DFT results

According to GGA-PBEsol, Pt4P2O9 (Pnma, no. 62) (remark: without LO-TO splitting) has a highest Γ-point phonon frequency of 1148 cm^-1.